DFT results

r2SCAN gives Na3Fe4Sb4 (space group I4mm, tetragonal) an energy of formation of -0.13 eV per atom.
r2SCAN gives Sr2ZrSnO6 (space group P21/c, monoclinic) a density of 5.89 g/cm³, an energy above competing phases of -15 meV/atom and a cohesive energy of 6.01 eV/atom.
r²SCAN+rVV10 predicts that BaH2BO3(OH) (space group P21, monoclinic) has a density of 4.21 g/cm³, an energy above competing phases of 20 meV/atom and a cohesive energy of 5.06 eV/atom.
Experimentally, PbCO3 (Pnma) has a cohesive energy of 2358.3 kJ/mol (standard enthalpy of atomisation at 298 K). Experimentally, PbCO3 (cerussite, aragonite type, Pnma) has a density of 6.55 g/cm³ (specific gravity). r2SCAN predicts that lead carbonate (space group P213, cubic) has a density of 4.97 g/cm³, an energy above competing phases of 49 meV/atom and a cohesive energy of 5.24 eV/atom.